Compound  Case  Functional  Remark  Result
clean Au(111) single-crystal surface  ordered monolayer of the carboxylic acid C11H5F17O2 (R-COOH → RCOO* + ½ H2, R = 1H,1H,2H,2H-perfluorodecyl), 2.29 molecules/nm², 1 per cell  BEEF-vdW on rev-vdW-DF2 geometries  not checked against measurements; without the herringbone reconstruction  reaction energy per molecule (from the uncoated surface and the gas, negative if favourable) -0.27 eV; work function of the uncoated surface 5.38 eV
clean W(110) single-crystal surface  ordered monolayer of the carboxylic acid C13H23F3O2 (R-COOH → RCOO* + ½ H2, R = 12,12,12-trifluorododecyl), 3.54 molecules/nm², 1 per cell  BEEF-vdW on rev-vdW-DF2 geometries  not checked against measurements; a carboxylate has bent over, and binds through its carbon too  reaction energy per molecule (from the uncoated surface and the gas, negative if favourable) -2.57 eV
clean GaN(10-10)  ordered monolayer of the sulfonic acid C18H38O3S (R-SO3H → RSO3* + H*, R = octadecyl, H* on a surface anion), 2.43 molecules/nm², 2 per cell  rev-vdW-DF2  not checked against measurements  reaction energy per molecule (from the uncoated surface and the gas, negative if favourable) -5.10 eV; reaction energy per area (from the uncoated surface and the gas, negative if favourable) -12.4 eV/nm²
hydroxylated monoclinic HfO2 (-111) carrying terminal OH at 2.3 nm⁻² and bridging OH at 2.3 nm⁻²  ordered monolayer of the silanetriol C12H28O3Si (O-H* + R-Si(OH)3 → O-Si(OH)2R* + H2O, R = dodecyl), 4.58 molecules/nm², 2 per cell  r²SCAN+rVV10 on rev-vdW-DF2 geometries  not checked against measurements; the silanes aren't cross-linked  reaction energy per molecule (from the uncoated surface and the gas, negative if favourable) -2.03 eV
bare Al(111)  ordered monolayer of the phosphonic acid C12H27O3P (R-PO(OH)2 → RPO3* + H2, R = dodecyl), 4.15 molecules per nm², 2 per cell  BEEF-vdW on rev-vdW-DF2 geometries  not checked against measurements; a thicker slab binds a little more weakly  reaction energy per molecule (from the uncoated surface and the gas, negative if favourable) -3.77 eV
clean Ag(111) single-crystal surface  ordered monolayer of the carboxylic acid C11H5F17O2 (R-COOH → RCOO* + ½ H2, R = 1H,1H,2H,2H-perfluorodecyl), 3.47 molecules/nm², 1 per cell  BEEF-vdW on rev-vdW-DF2 geometries  not checked against measurements  reaction energy per molecule (from the uncoated surface and the gas, negative if favourable) -1.00 eV; work function of the uncoated surface 4.63 eV
bare MgO(100)  ordered monolayer of the alcohol C12H26O (R-OH → RO* + H*, R = dodecyl, H* on a surface anion), 3.25 molecules per nm², 2 per cell  rev-vdW-DF2  not checked against measurements; protons moved, so the layer isn't quite the equation's product  reaction energy per molecule (from the uncoated surface and the gas, negative if favourable) -1.62 eV; reaction energy per area (from the uncoated surface and the gas, negative if favourable) -5.2 eV/nm²
unpassivated (110) face of rutile-structured SnO2  ordered monolayer of the phosphonic acid C11H25O3P (R-PO(OH)2 → RPO3H* + H*, R = undecyl, H* on a surface anion), 2.33 molecules/nm², 1 per cell  rev-vdW-DF2  not checked against measurements; sensitive to the slab's thickness; protons moved, so the layer isn't quite the equation's product  reaction energy per molecule (from the uncoated surface and the gas, negative if favourable) -4.45 eV; reaction energy per area (from the uncoated surface and the gas, negative if favourable) -10.4 eV/nm²
fully OH-capped 4H-SiC(0001) surface, one OH per topmost Si  ordered monolayer of the aminosilane C10H16F9NSi (O-H* + R-SiMe2(NMe2) → O-SiMe2R* + HNMe2, R = 1H,1H,2H,2H-perfluorohexyl), 2.04 molecules/nm², 1 per cell  BEEF-vdW on rev-vdW-DF2 geometries  not checked against measurements; on the hexagonally stacked one of this polytype's two terraces  reaction energy per molecule (from the uncoated surface and the gas, negative if favourable) -0.63 eV
unpassivated (110) face of rutile-structured GeO2  ordered monolayer of the phosphonic acid C4H11O3P (R-PO(OH)2 → RPO3H* + H*, R = butyl, H* on a surface anion), 4.2 molecules/nm², 3 per cell  BEEF-vdW on rev-vdW-DF2 geometries  not checked against measurements; sensitive to the slab's thickness; not every molecule is bonded to the surface; protons moved, so the layer isn't quite the equation's product  reaction energy per molecule (from the uncoated surface and the gas, negative if favourable) -1.89 eV
unpassivated (110) face of rutile-structured TiO2  ordered monolayer of the carboxylic acid C9H18O2 (R-COOH → RCOO* + H*, R = octyl, H* on a surface anion), 3.49 molecules/nm², 2 per cell  optB88-vdW on rev-vdW-DF2 geometries  not checked against measurements; sensitive to the slab's thickness  reaction energy per molecule (from the uncoated surface and the gas, negative if favourable) -2.56 eV
clean Pt(111) single-crystal surface  ordered monolayer of the amine C8H19N (R-NH2 → RNH2*, R = octyl), 5 molecules/nm², 1 per cell  r²SCAN+rVV10 on rev-vdW-DF2 geometries  not checked against measurements  reaction energy per molecule (from the uncoated surface and the gas, negative if favourable) -1.66 eV; work function of the uncoated surface 5.84 eV
bare wurtzite ZnO(10-10)  ordered monolayer of the alcohol C4H10O (R-OH → RO* + H*, R = butyl, H* on a surface anion), 2.98 molecules/nm², 1 per cell  rev-vdW-DF2  not checked against measurements  reaction energy per molecule (from the uncoated surface and the gas, negative if favourable) -1.63 eV; reaction energy per area (from the uncoated surface and the gas, negative if favourable) -4.9 eV/nm²
clean Rh(111) single-crystal surface  ordered monolayer of the amine C10H6F17N (R-NH2 → RNH2*, R = 1H,1H,2H,2H-perfluorodecyl), 2.68 molecules/nm², 1 per cell  rev-vdW-DF2  not checked against measurements  reaction energy per molecule (from the uncoated surface and the gas, negative if favourable) -1.91 eV; reaction energy per area (from the uncoated surface and the gas, negative if favourable) -5.1 eV/nm²; work function of the uncoated surface 5.45 eV
bare Re(0001)  ordered monolayer of the phosphonic acid C8H19O3P (R-PO(OH)2 → RPO3H* + ½ H2, R = octyl), 3.81 molecules per nm², 1 per cell  BEEF-vdW on rev-vdW-DF2 geometries  not checked against measurements  reaction energy per molecule (from the uncoated surface and the gas, negative if favourable) -2.19 eV; work function of the uncoated surface 5.24 eV
bare Ni(111)  ordered monolayer of the alkyne C8H6 (R-C≡CH → RCC* + ½ H2, R = phenyl), 3.85 molecules per nm², 2 per cell  r²SCAN+rVV10 on rev-vdW-DF2 geometries  not checked against measurements  reaction energy per molecule (from the uncoated surface and the gas, negative if favourable) -2.31 eV; work function of the uncoated surface 5.01 eV
bare Cu(100)  ordered monolayer of the thiol C7H8S (R-SH → RS* + ½ H2, R = benzyl), 4.51 molecules per nm², 2 per cell  optB88-vdW on rev-vdW-DF2 geometries  not checked against measurements; without the metal adatoms that real thiolates bind  reaction energy per molecule (from the uncoated surface and the gas, negative if favourable) -1.93 eV
bare La2O3(0001) in its hexagonal polymorph  ordered monolayer of the amine C12H27N (R-NH2 → RNH2*, R = dodecyl), 2.99 molecules/nm², 2 per cell  BEEF-vdW on rev-vdW-DF2 geometries  not checked against measurements  reaction energy per molecule (from the uncoated surface and the gas, negative if favourable) -1.26 eV
bare Pd(111)  ordered monolayer of the amine C4H11N (R-NH2 → RNH2*, R = butyl), 4.36 molecules per nm², 2 per cell  rev-vdW-DF2  not checked against measurements; r2SCAN+rVV10's magnetism here may be an artefact  reaction energy per molecule (from the uncoated surface and the gas, negative if favourable) -1.16 eV; reaction energy per area (from the uncoated surface and the gas, negative if favourable) -5.0 eV/nm²; work function of the uncoated surface 5.56 eV
bare Nb(110)  ordered monolayer of the phosphonic acid C6H7O3P (R-PO(OH)2 → RPO3H* + ½ H2, R = phenyl), 5.21 molecules per nm², 2 per cell  r²SCAN+rVV10 on rev-vdW-DF2 geometries  not checked against measurements; a packing that reacted further is lower, so the layer may not last  reaction energy per molecule (from the uncoated surface and the gas, negative if favourable) -3.09 eV
hydroxylated α-Al2O3(0001), with 15.3 bridging OH per nm²  ordered monolayer of the silanetriol C11H24O3Si (O-H* + R-Si(OH)3 → O-Si(OH)2R* + H2O, R = undec-10-enyl), 5.11 molecules per nm², 1 per cell  r²SCAN+rVV10 on rev-vdW-DF2 geometries  not checked against measurements; the silanes aren't cross-linked  reaction energy per molecule (from the uncoated surface and the gas, negative if favourable) -0.81 eV
bare Ti(0001)  ordered monolayer of the carboxylic acid C13H26O2 (R-COOH → RCOO* + ½ H2, R = dodecyl), 3.85 molecules per nm², 2 per cell  BEEF-vdW on rev-vdW-DF2 geometries  not checked against measurements; r2SCAN+rVV10's magnetism here may be an artefact; a carboxylate has bent over, and binds through its carbon too; without spin, though the layer may be magnetic  reaction energy per molecule (from the uncoated surface and the gas, negative if favourable) -5.17 eV
clean Ta(110) single-crystal surface  ordered monolayer of the sulfonic acid C18H38O3S (R-SO3H → RSO3* + ½ H2, R = octadecyl), 5.21 molecules/nm², 2 per cell  BEEF-vdW on rev-vdW-DF2 geometries  not checked against measurements  reaction energy per molecule (from the uncoated surface and the gas, negative if favourable) -3.14 eV; work function of the uncoated surface 5.01 eV
bare tetragonal SrTiO3(001), SrO-ended  ordered monolayer of the thiol C8H18S (R-SH → RS* + H*, R = octyl, H* on a surface anion), 3.3 molecules/nm², 1 per cell  r²SCAN+rVV10 on rev-vdW-DF2 geometries  not checked against measurements  reaction energy per molecule (from the uncoated surface and the gas, negative if favourable) -2.03 eV